{"formula": "LaYAl₂O₆", "sg": "R32, No. 155", "case": "+3.6% axial strain in the [112̄0] direction", "xc": "GGA-PBEsol", "remark": "doubtful: the cells may differ in a second way, such as a distortion that only some of them made, so their differences needn't come from the stated change", "lowest optical phonon at the zone centre (negative if imaginary) [cm⁻¹]": -81.47, "mean electronic relative permittivity": 4.507}